Calculated properties

## amorphous indium gallium oxide with an atomic In:Ga ratio of 3:1, Ga atom (bonded to 4 O; 2.34 Å from the defect) at interstitial H (charge -1; as a hydroxyl; nearest metals Ga at 2.3 Å, In at 2.6 Å, In at 2.8 Å, Ga at 3.0 Å and In at 3.3 Å)
LAK on r²SCAN geometries results
remark: such values missed their lab check; a learned potential made the glass; the structure isn't a minimum in HSE06; it may ionize in a larger cell; metals trap two of the electrons, and in HSE06 such forms are almost never as stable as charge +1; includes a lasting rearrangement of the glass
C_Q(⁷¹Ga): -13.2 MHz

## reactant complex of the gas-phase ligand exchange Cu(iPr-amd) + Al(N(CH3)2)3 → Cu(N(CH3)2) + Al(N(CH3)2)2(iPr-amd), singlet; iPr-amd: N,N'-diisopropylacetamidinate
ωB97X-D3(BJ) results
Al–N distance (bond formed in the reaction): 3.72 angstrom
Mayer bond order (MBO) of the Al–N bond created during the reaction: 0.00

## In on Ta's site in amorphous Ta50C25N25, mean over sites
PBEsol on r²SCAN geometries results
remark: not checked against measurements; a learned potential made the glass
E_sub with μ_In and μ_Ta set to the bulk elements: 3.27 eV

## Zn diffusion along the coincidence interface of Cu(111) with Si-terminated 3C-SiC(111), matched at 13:9 surface cells, rotated by 13.9°, SiC strained by -1.4% and -1.4%
DFT-PBEsol results
remark: the same calculation in r2SCAN missed its lab check; an idealized interface
diffusion barrier of the Zn_CuV_Cu pair along [-101]: 0.79 eV
diffusion barrier of the Zn_CuV_Cu pair along [1-21]: 0.79 eV

## wurtzite ZnO [P63mc], N on O's site next to S on O's site, charge +2, spin 1/2, about C1 symmetry, nucleus: Zn with 2 O at 1.85 to 1.86 Å, 1 N at 2.07 Å and 1 S at 2.38 Å, 2.07 Å from the atom with the most spin
r²SCAN on HSE06 geometries results
eQV_zz/h (⁶⁷Zn): 53.3 MHz
Voronoi atomic spin population ρ: 0.051 electrons

## 4H-SiC [P63mc], Ga on Si's site next to interstitial H, in its lowest form at each charge
DFT-HSE06 results
remark: the pair may not be bound; not checked against measurements
relaxation volume in charge state -2 with the Fermi level at the valence band maximum: 7.5 Å³
relaxation volume (charge state -2, electron reservoir at the CBM): 6.8 Å³
dE_f/dε_∥ ((001) biaxial strain, tension positive, charge state -2, EF = E_VBM): -99 meV/%
strain derivative of the defect formation energy for uniaxial stress along [100] (tensile strain positive), charge state -2, EF at the VBM, minimum over defect orientations: -43 meV/%
max. dE_f/dε over orientations (uniaxial stress ∥ [100], tensile ε > 0, q = -2, EF = E_VBM): -37 meV/%

## amorphous In-Ga-Zn oxide (In:Ga:Zn = 3:1:1), Ga atom (neighbours O at 1.84, 1.85 and 1.92 Å; nearest metal In at 2.98 Å; 1.63 Å from the defect) with the most spin in its sphere at an O vacancy with one H 2.9 Å away (charge 0; as H on metal; the missing O was bonded to 2 In, 1 Ga and 1 Zn; the metals nearest to the vacant site are Ga at 1.6 Å, In at 2.2 Å, In at 2.3 Å, Zn at 2.4 Å and Ga at 3.2 Å)
LAK on r²SCAN geometries results
remark: not checked against measurements; a learned potential made the glass; the structure isn't a minimum in HSE06; it may ionize in a larger cell; the isotropic part lacks core polarization; this form is never the stable one in HSE06
isotropic hyperfine coupling a_iso of gallium-69: 2648 MHz
principal value of A(⁶⁹Ga) with the smallest magnitude: 2569 MHz
⁶⁹Ga hyperfine tensor eigenvalue of second-largest magnitude: 2572 MHz
largest-magnitude ⁶⁹Ga A-tensor principal component: 2802 MHz

## pristine tungsten (110) substrate, F atom (bonded to 3 W of the surface) of reacted CF2 (split into CF (on W) and F (on W)), at a coverage of 0.88/nm²
r²SCAN on r²SCAN+rVV10 geometries results
remark: other products may be lower
Bader effective charge of fluorine in the ground state: -0.75 e
q_Bader(F) with the core hole (hole charge included): -0.09 e
core-hole-induced increase in the adsorbate's Bader electron count (overestimates CT): 0.37

## reaction SiH3N(CH3)2* → N(CH3)2* + SiH3* on Ni-terminated δ-Ni2Si(100) (axes b < a < c) precovered with 13.4 Si per nm², supercell area of 1.05 nm²
harmonic transition-state theory on RPBE//rev-vdW-DF2 results
remark: the surface itself rearranges; may be too fast, as any rise to the separated fragments isn't counted
log₁₀ of the surface reaction probability per collision from the gas phase at 300 °C: -11.6

## bare β-Si3N4 (0001) surface, C atom (bonded to 3 H and C; C-C 1.52 Å) of intact adsorbed GaEt3, at a coverage of 0.67/nm²
HSE06 ΔSCF on r²SCAN+rVV10 geometries results
remark: not checked against measurements; the surface is metastable, as it has a lower form; partly dissociated, with a bond stretched by over 18%; at best metastable, as a reacted form is lower
C 1s binding energy shift relative to C bonded to 3 H and C in gas-phase GaEt3: 0.56 eV

## ordered Hf0.5Zr0.5O2 [Pc, no. 7], W_{Hf}, polar orthorhombic phase, Hf and Zr in alternate (001) planes, charge +1, spin 1/2, about C1 symmetry, nucleus: Zr with 7 O at 2.03 to 2.28 Å, 3.49 Å from the atom with the most spin
PBEsol on HSE06 geometries results
remark: hardly checked against measurements for such a metal; the isotropic part lacks core polarization
axial hyperfine parameter b of ⁹¹Zr (defined by A∥ = a + 2b): -0.27 MHz

## otherwise H-saturated Si(110) surface, band of the bend of GeH bonded to Ge and two Si (2 modes per cell) at the reacting site after the step PH3(g) → PH2* + H* (at two bonded surface atoms (bare Ge and bare Ge)), 1.3 nm² surface cell
DFT-PBEsol results
remark: not checked against measurements; the product may have lower forms; rough, from few k-points
infrared intensity per cell, sum of the two in-plane polarizations: 470 km/mol